{"formula": "Zn3Si2O7", "sg": "#4", "xc": "r²SCAN", "bulk modulus [GPa]": 77}
{"formula": "ilmenite lithium metaniobate", "xc": "r²SCAN", "bulk modulus [GPa]": 91, "observed": "LiNbO3 (R3c): bulk modulus = 115.4 GPa (single crystal, 298 K, constant E, Reuss value from measured single-crystal elastic constants)"}
{"formula": "MnRh2O4", "sg": "Fd-3m", "xc": "r2SCAN+U", "bulk modulus [GPa]": 189}
{"formula": "Al2SiO5", "sg": "#63", "xc": "r²SCAN", "bulk modulus [GPa]": 237, "observed": "Al2SiO5 (sillimanite, Pnma): bulk modulus = 171.4 GPa"}
{"formula": "Mg2SnGeP4", "sg": "I-4", "xc": "r²SCAN", "bulk modulus [GPa]": 67}
{"formula": "IrAsS", "sg": "#61", "xc": "r2SCAN+rVV10", "bulk modulus [GPa]": 185}
{"formula": "ScMoC2", "sg": "#194", "xc": "r²SCAN", "bulk modulus [GPa]": 255}
{"formula": "indium(II) sulfide", "sg": "#157", "xc": "r²SCAN", "bulk modulus [GPa]": 47}
{"formula": "Sc5N4H", "sg": "#87", "xc": "r²SCAN", "bulk modulus [GPa]": 171}
{"formula": "IrSi3As3", "sg": "#36", "xc": "r²SCAN", "bulk modulus [GPa]": 115}
{"formula": "Mg3HgSe4", "sg": "#215", "xc": "r2SCAN+rVV10", "bulk modulus [GPa]": 51}
{"formula": "Al5Se8", "sg": "R-3m", "xc": "r2SCAN+rVV10", "bulk modulus [GPa]": 71}